Simulation summary

We ran r2SCAN+rVV10 on K$_{2}$LiAlAs$_{2}$ (P$\bar{4}$m2) and found that its net magnetization is 0.00 μ_B/atom.
We ran DFT-r2SCAN on InPaO$_{4}$ (P2/c) and found that its net magnetization is 0.00 μ_B/atom.
We ran PBE0 on Zn(IO$_{3}$)$_{2}$ (P2$_{1}$) and found that its net magnetization is 0.00 μ_B/atom.
We ran r2SCAN+rVV10 on Na$_{2}$S·5H$_{2}$O (Cmcm) and found that its net magnetization is 0.00 μ_B/atom.
We ran r2SCAN+rVV10 on KMoN$_{2}$ (C2/c) and found that its net magnetization is 0.00 μ_B/atom.
We ran DFT-r2SCAN on BaW$_{24}$Al$_{4}$B$_{24}$As$_{2}$ (P$\bar{4}$2m) and found that its net magnetization is 0.00 μ_B/atom.
We ran DFT-r2SCAN on Li$_{3}$Mg$_{22}$ZrGe$_{13}$ (R3) and found that its net magnetization is 0.00 μ_B/atom.
When KNaTeOF$_{6}$ (P2$_{1}$/c) is calculated with DFT-r2SCAN, the net magnetization is 0.00 μ_B/atom.
We ran HSE06+D3 on Cs2NaLi4SbTe2 (I4/mmm) and found that its net magnetization is 0.00 μ_B/atom.
We ran r2SCAN+rVV10 on BaCd$_{2}$As$_{2}$ (I4/mmm) and found that its net magnetization is 0.00 μ_B/atom.
When Ni$_{12}$GaTe$_{20}$Cl$_{3}$ (P$\bar{3}$m1) is calculated with r2SCAN+rVV10, the net magnetization is 0.00 μ_B/atom.
We ran DFT-r2SCAN on Sc$_{2}$Hf$_{5}$Ti$_{2}$N$_{10}$ (P$\bar{1}$) and found that its net magnetization is 0.00 μ_B/atom.